* In2GeSiO6 in P312, temperature: 300, carriers: holes, doping: 19: r2SCAN valence-band deformation potential 3.3 eV, high-frequency dielectric constant used as input to AMSET 3.7, static permittivity entered in the AMSET transport calculation 8.6, effective polar phonon frequency in energy units 61 meV, longitudinal modulus CL as entered in AMSET 191 GPa
* LiNaO in Cmce: r2SCAN+U average volume per atom 11.7 Å3/atom
* Ba2AsCl in R-3m: r2SCAN+rVV10 pressure dependence of the mean index of refraction d⟨n⟩/dP 35.85 10⁻³ per GPa, maximum stress-optic constant C 21.38 per TPa, maximum acousto-optic figure of merit M2 for longitudinal waves 53.5 10⁻¹⁵ s³/kg, maximum n⁷p²/(ρv) for Brillouin scattering 1485.5 10⁻⁹ m² s/kg
* CdRb4P2 in R-3m, temperature: 300: Boltzmann equation in PET-MAD, on a structure that the potential relaxed and DFT didn't average lattice thermal conductivity at 300 K from the Boltzmann transport equation with a machine-learned potential 0.86 W/(m·K), maximum directional lattice thermal conductivity κ_lat at T = 300 K (BTE with MLIP force constants) 0.89 W/(m·K), lattice thermal conductivity along the least conductive direction at 300 K (BTE, machine-learned potential) 0.80 W/(m·K), ratio of κL along the most conductive direction to that along the least conductive at 300 K (Boltzmann transport, ML interatomic potential) 1.11, Tr(κL)/3 of the isotope-pure crystal at 300 K from the phonon Boltzmann equation with an ML interatomic potential 0.86 W/(m·K), average phonon linewidth-to-frequency ratio at 300 K from the Boltzmann transport equation with a machine-learned interatomic potential 4.4 %
* Cs2GeV2O8 in P-3, gap: G0W0: the Bethe-Salpeter equation (on r2SCAN's bands) S1 exciton binding energy (BSE) 2.066 eV, E(first bright exciton) − E(S1) 112 meV, splitting between the lowest singlet and the first non-dark singlet 112 meV, first bright exciton's total oscillator strength 0.13 per nm³, polarization-maximized oscillator strength of the lowest bright excitonic transition 0.2 per nm³, energy of the lowest singlet exciton relative to the lowest triplet 375.2 meV
* Rb2PbGeBr6 in Pc: r2SCAN formation enthalpy -1.31 eV/atom
* Na2TlAgF6 in R3: r2SCAN volumetric mass density 5.25 g cm⁻³, energy relative to competing phases 22 meV/atom, E_coh per atom 3.47 eV/atom
* CuLaOSe in P4/nmm: r2SCAN volumetric mass density 6.81 g cm⁻³, energy relative to competing phases -41 meV/atom, E_coh per atom 5.52 eV/atom
* ThLuSe4 in P4mm: r2SCAN rms group velocity of electrons at the Fermi energy 6.83 10⁵ m/s, ħω_p,max − ħω_p,min (r²SCAN) 4.29 eV
* BeHg2BiF7 in Pc: HSE06 static k value 11.1
* OsWTa2 in Fm-3m: phonons alone in PBEsol, at 300 K 300 K mean free path of conduction electrons 30.2 nm
* Tl2In2V2O7 in P-3m1: r2SCAN+rVV10 average volume per atom 17.3 Å3/atom
* Sc2NbSb3 in R-3m: PBE net spin moment 0.00 μB/atom
* HgPbCsF3 in P4mm: r2SCAN formation enthalpy -2.22 eV/atom
* Au4BaK in P6/mmm: r2SCAN+rVV10, from the Fermi surface average plasma frequency ωp 4.23 eV
* TiMgNa2S4 in Pc: r2SCAN pressure dependence of the mean index of refraction d⟨n⟩/dP 19.47 10⁻³ per GPa, maximum stress-optic constant C 32.63 per TPa, maximum acousto-optic figure of merit M2 for longitudinal waves 15.57 10⁻¹⁵ s³/kg, maximum n⁷p²/(ρv) for Brillouin scattering 355.3 10⁻⁹ m² s/kg
* NaI2O4F3 in C2/m: r2SCAN, of the electrons alone, at long wavelengths index of refraction (n) 1.746, birefringence 0.223
* Ni12SrB6 in R-3m: r2SCAN modulus of rigidity 103.6 GPa, modulus of elasticity 262 GPa
* Ni3Zr3Sb4 in I-43d: r2SCAN, from the elastic constants longitudinal elastic wave velocity of the polycrystalline aggregate 5.16 km s⁻¹, shear-wave speed in the polycrystal 2.89 km s⁻¹, Debye characteristic temperature from elastic data 360 K
* In2TeSe2 in I41md: r2SCAN+rVV10 computed bandgap 1.76 eV
* Ti3K2O7 in Aem2: r2SCAN+rVV10 computed bandgap 4.13 eV
* Co2NbSi2 in I4/mmm: PBEsol electrical resistivity at 300 K 13.6 μΩ·cm
* BiTlO2 in P2/c: HSE06 net spin moment 0.00 μB/atom
* Cd3SbI3 in Pm: r2SCAN+rVV10 me* 0.20 m_0